DFT results

Formula, Symmetry, System, Functional, Remark, Result, experiment
chalcopyrite AgAlTe2, -, -, HSE06, -, lattice constant a 6.380 angstrom; c lattice constant 12.10 angstrom; crystallographic density D_x 5.260 g/cm^3; nearest-neighbor distance averaged over all atoms 2.675 angstrom; average nearest-neighbor distance around Te (CN = 4) 2.719 angstrom, "a = 6.309, c = 11.85 Å (chalcopyrite, 298 K)"
Hf4Ti2Si3Ge, Amm2, -, r2SCAN, -, heat of formation -0.82 eV atom⁻¹, -
Mo1 Pt3, P4/mmm, "Mn-for-Mo substitution, 1 out of 9", OFR2, doubtful: it includes the strain energy of another functional's geometry, substitution energy 0.13 eV, -
Br1 Cl2 Cs1 Pb1(101) surface, P4/mbm, film thickness 9.4 Å, SCAN+rVV10, doubtful: it includes the strain energy of another functional's geometry, surface energy γ 0.23 J/m2, -
Cu3 Mg1 Zn2, -, "(10-10)-cut slab, ≈11-Å-thick layer", HSE06, -, density of states within about 0.2 eV of the Fermi energy 0.292 states/eV per atom, -
P4 Ru6 Sc1, P-6m2, "neutral H interstitial defect, pure-element reservoirs, 33-atom supercell", r2SCAN, -, formation energy E_f 0.42 eV, -
Ni3PdAu3In2, Cm, -, PBEsol, -, density of states within about 0.4 eV of the Fermi energy 0.650 states/eV per atom; G_H 32.23 GPa; modulus of elasticity (Hill average) 90.82 GPa; highest zone-center phonon frequency of the computed cell 202.5 cm-1; enthalpy of mixing ΔH_mix from the C2/m end members Pd4Au3In2 and Ni4Au3In2 16.73 meV per atom; Poisson's ratio (Voigt–Reuss–Hill average) 0.409, -
Bi3 Sb1 Te2(010) surface, C2/c, film thickness 20.9 Å, HSE06, -, electron work function 3.92 eV, -
In5 Rh1 Sc1, P4/mmm, "Y-for-Sc substitution, 1 out of 4", PBEsol, -, substitution energy -0.49 eV, -
S1 Te1, P212121, "P-for-Te substitution (site 2 of 2), 1 out of 16", r2SCAN+D3(BJ), -, lattice constant a 6.542 angstrom; lattice parameter b 7.327 angstrom; c lattice constant 10.47 angstrom; average of the 2 shortest interatomic distances from the doping site 2.088 angstrom; change in cell volume per atom -3.623 %, -
Lu1 Na1 Po2(11-20) surface, R-3m, film thickness 8.8 Å, HSE06, -, "calculated direct gap E_g,dir 1.945 eV", -
ordered CsCl0.75Br0.25, Pm-3m, "Se-for-Br substitution, 1 out of 4", MVS, -, total spin magnetic moment of the cell 0.994 μ_B; maximum spin magnetic moment on a single atom 0.507 μ_B, -